Simulation summary

* ordered Ta0.5Nb0.5As (Imm2, #44), +1.2% biaxial strain in the (001) plane: PET-OMat-S (machine-learned potential) volume 18.0 Å³/atom